Simulation summary

With DFT (r2SCAN), we obtain for Na5AsSe4Br2 (space group Amm2) (gap: G0W0, wavelength: 589, thickness: 500) a calculated Kane energy parameter of the lowest vertical band-to-band transition of 0.00 eV.
Calculations on MgHgTe2 (space group I-42d) with r²SCAN+rVV10 yield a calculated Kane energy parameter of the lowest vertical band-to-band transition of 9.94 eV.
Calculations on Mg3HgTe4 (space group I-42m) with DFT (r2SCAN) yield a calculated Kane energy parameter of the lowest vertical band-to-band transition of 9.04 eV.
With r²SCAN+rVV10, we obtain for Cu2Ga2Se3S (space group C2) (gap: HSE06, wavelength: 589, thickness: 500) a calculated Kane energy parameter of the lowest vertical band-to-band transition of 2.03 eV.
Calculations on MgCd2Te3 (space group Cc) (gap: G0W0, wavelength: 248, thickness: 500) with DFT (r2SCAN) yield a calculated Kane energy parameter of the lowest vertical band-to-band transition of 11.62 eV.
Calculations on Bi2W3O12 (space group P21/c) (gap: HSE06, wavelength: 589, thickness: 500) with DFT (r2SCAN) yield a calculated Kane energy parameter of the lowest vertical band-to-band transition of 0.39 eV.
Calculations on Ba2YInTe5 (space group Cmc21) (gap: HSE06, wavelength: 750, thickness: 500) with DFT (r2SCAN) yield a calculated Kane energy parameter of the lowest vertical band-to-band transition of 0.57 eV.
Calculations on Mn3WO6 (space group R-3) (gap: HSE06, wavelength: 589, thickness: 500) with DFT (r2SCAN) yield a calculated Kane energy parameter of the lowest vertical band-to-band transition of 0.05 eV.
Calculations on magnesium tetraphosphide (space group P21/c) (gap: HSE06, wavelength: 589, thickness: 500) with DFT (r2SCAN) yield a calculated Kane energy parameter of the lowest vertical band-to-band transition of 0.00 eV.
With r²SCAN+rVV10, we obtain for chalcopyrite magnesium germanium arsenide a calculated Kane energy parameter of the lowest vertical band-to-band transition of 4.42 eV.
With DFT (r2SCAN), we obtain for LaBN2 (space group P-1) (gap: HSE06, wavelength: 589, thickness: 500) a calculated Kane energy parameter of the lowest vertical band-to-band transition of 0.02 eV.
With r²SCAN+rVV10, we obtain for Li2BeSiS4 (space group I-4) a calculated Kane energy parameter of the lowest vertical band-to-band transition of 0.00 eV.
With r²SCAN+U, we obtain for Fe2O(BO3) (space group P21/c) a calculated Kane energy parameter of the lowest vertical band-to-band transition of 0.02 eV, a calculated optical absorption edge minus bandgap of 0.01 eV, a birefringence (λ = 589 nm) of 0.141 and a n(589 nm) of 2.39.
With DFT (r2SCAN), we obtain for Sr2TmNbO6 (space group Imm2) (gap: HSE06, wavelength: 193, thickness: 500) (remark: 4f levels left out) a calculated Kane energy parameter of the lowest vertical band-to-band transition of 0.01 eV.
With DFT (r2SCAN), we obtain for HfTi3O8 (space group P2/c) a calculated Kane energy parameter of the lowest vertical band-to-band transition of 0.00 eV.
With r²SCAN+U, we obtain for Cu2VO3(AsO4) (space group Cm) a calculated Kane energy parameter of the lowest vertical band-to-band transition of 0.05 eV, a calculated optical absorption edge minus bandgap of 0.19 eV, a birefringence (λ = 589 nm) of 0.195 and a n(589 nm) of 2.37.
With DFT (r2SCAN), we obtain for orthorhombic perovskite calcium titanate a calculated Kane energy parameter of the lowest vertical band-to-band transition of 0.55 eV.
With r²SCAN+rVV10, we obtain for CdZnGe2P4 (space group I-4) (gap: G0W0, wavelength: 589, thickness: 500) a calculated Kane energy parameter of the lowest vertical band-to-band transition of 3.44 eV.
Calculations on CaCu2SiTe3S (space group Cm) with DFT (r2SCAN) yield a calculated Kane energy parameter of the lowest vertical band-to-band transition of 0.44 eV.
Calculations on KAg2AsO4 (space group I-42m) (gap: HSE06, wavelength: 589, thickness: 500) with DFT (r2SCAN) yield a calculated Kane energy parameter of the lowest vertical band-to-band transition of 0.54 eV.
Calculations on Al2SiTe (space group I-42d) (gap: HSE06, wavelength: 589, thickness: 500) with DFT (r2SCAN) yield a calculated Kane energy parameter of the lowest vertical band-to-band transition of 0.00 eV.
With DFT (r2SCAN), we obtain for Ruddlesden-Popper barium orthoplumbate (gap: HSE06, wavelength: 589, thickness: 500) a calculated Kane energy parameter of the lowest vertical band-to-band transition of 0.79 eV.
Calculations on CsSb2S4 (space group P-1) with r²SCAN+rVV10 yield a calculated Kane energy parameter of the lowest vertical band-to-band transition of 0.13 eV.
Calculations on Sc7V9O24 (space group P1) with r²SCAN+U yield a calculated Kane energy parameter of the lowest vertical band-to-band transition of 0.01 eV, a calculated optical absorption edge minus bandgap of 0.17 eV, a birefringence (λ = 589 nm) of 0.068 and a n(589 nm) of 2.22.